Task: estimate the r2SCAN result for carbon incorporated on the phosphorus sublattice (CP) in InAl3P4 (P-43m) (chemically ordered alloy).
Answer: carbon Bader net charge at a total defect charge of -1 -2.55 e